Si: silicon with 2 C, 1 N and 1 H added, and 1 Si removed, structure 0039e0
functional: PBEsol
energy relative to the starting structure: -3.94 eV